r2SCAN gives the (100) surface of SrTaIr2Al [I-4m2] (8.4 Å film) a work function of 3.64 eV.